{"compound": "Ra2LaI2Br5", "space_group": "#11", "method": "r2SCAN+rVV10", "calculated electronic band gap [eV]": 3.27}
{"compound": "NaSn2As2", "space_group": "#194", "method": "r2SCAN+rVV10", "ρ [g/cm³]": 5.29, "E_coh [eV per atom]": 3.15, "total DOS at the Fermi energy [per eV per atom]": 0.279}
{"compound": "ZrTl", "space_group": "P4/mmm", "method": "PBEsol", "phonon-limited resistivity along the most conductive direction at 300 K, including spin-orbit coupling [uOhm cm]": 13.01, "resistivity anisotropy ρ_max/ρ_min with SOC": 2.74, "ρph(77 K) from Ziman's formula (SOC included) [uOhm cm]": 3.01, "phonon-limited (1/ρ)(dρ/dT) at T = 300 K (with SOC) [% per K]": 0.352, "Drude electron collision time at 300 K with spin-orbit effects included [fs]": 11.0, "unscreened plasma energy ħω_p (PBEsol, spin-orbit interaction included) [eV]": 5.20}
{"compound": "SrHgTl2", "space_group": "P4/mmm", "method": "r2SCAN", "magnetic moment [μB per atom]": 0.00}